{"formula": "La2RhSi3", "sg": "P6/mmm", "case": "neutral antisite La on the Rh sublattice (LaRh), 24-site supercell, all Δμ = 0 relative to the elemental phases", "xc": "PET-OMAD-S (machine-learned potential)", "formation enthalpy [eV]": 2.8}
{"formula": "YVN2", "sg": "P63/mmc", "case": "neutral Y-on-V antisite, 32-atom cell, from the pure elements", "xc": "MS1", "formation enthalpy [eV]": 0.4}